{"compound": "UAs", "space_group": "Pm-3m", "system": "Sn substituting for As, 1 in 16", "method": "LDA", "substitution energy E_sub [eV]": 1.8}